## amorphous InGaO_x (In/Ga = 2/1), In atom (bonded to 6 O at 2.10 to 2.33 Å), undefected host, quenched structure no. 6
LAK on r2SCAN geometries results
remark: such values missed their lab check, which had only other elements; a learned potential made the glass
indium-115 quadrupolar coupling C_Q: 141 MHz

## amorphous InGaO_x (In/Ga = 3/1), In atom (bonded to 5 O and 1 H; to 6 O without the defect; 2.32 Å from the defect) at an O vacancy holding one H (charge +1; as H on metal; the missing O was bonded to 3 In and 1 Ga; nearest metals Ga at 1.8 Å, In at 2.2 Å, In at 2.3 Å, In at 2.8 Å and Ga at 3.4 Å)
DFT-r2SCAN results
remark: such values missed their lab check, which had only other elements; a learned potential made the glass
indium-115 quadrupolar coupling C_Q: 181 MHz
η$_Q$: 0.24

## amorphous InZnO_x (In/Zn = 2/1), In atom (bonded to 6 O; 3.21 Å from the defect) at interstitial H (charge -1; as H on metal; nearest metals In at 1.9 Å, In at 2.0 Å, Zn at 2.9 Å, In at 3.1 Å and In at 3.1 Å)
LAK on r2SCAN geometries results
remark: such values missed their lab check, which had only other elements; a learned potential made the glass; usually not the lowest form at this charge
indium-115 quadrupolar coupling C_Q: -282 MHz

## amorphous InZnO_x (In/Zn = 5/1), In atom (bonded to 7 O at 2.10 to 2.55 Å), undefected host, quenched structure no. 3
LAK on r2SCAN geometries results
remark: such values missed their lab check, which had only other elements; a learned potential made the glass
indium-115 quadrupolar coupling C_Q: 169 MHz

## a-In–Ga–Zn–O with cation ratio In:Ga:Zn = 3:2:1, In atom (bonded to 5 O at 2.06 to 2.25 Å), undefected host, quenched structure no. 5
r2SCAN with semicore states results
remark: such values missed their lab check, which had only other elements; a learned potential made the glass
indium-115 quadrupolar coupling C_Q: 301 MHz

## amorphous In-Ga-Zn oxide (In:Ga:Zn = 4:1:1), In atom (neighbours O at 2.06, 2.18, 2.20, 2.20 and 2.55 Å; H at 1.87 Å; nearest metal In at 3.14 Å; 1.87 Å from the defect) at an O vacancy holding two H (charge 0; as two H on metals; the missing O was bonded to 4 In; nearest metals In at 2.1 Å, In at 2.2 Å, In at 2.3 Å, In at 2.4 Å and Ga at 3.2 Å)
DFT-r2SCAN results
remark: such values missed their lab check, which had only other elements; a learned potential made the glass
indium-115 quadrupolar coupling C_Q: 237 MHz
η$_Q$: 0.41

## amorphous In$_2$O$_3$ (a-In$_2$O$_3$), In atom (bonded to 5 O; to 6 O without the defect; 2.45 Å from the defect) at an O vacancy holding two H (charge +2; as one H on metal and a hydroxyl; the missing O was bonded to 3 In; nearest metals In at 2.2 Å, In at 2.3 Å, In at 2.4 Å, In at 3.2 Å and In at 3.2 Å)
LAK on r2SCAN geometries results
remark: such values missed their lab check, which had only other elements; a learned potential made the glass
indium-115 quadrupolar coupling C_Q: 234 MHz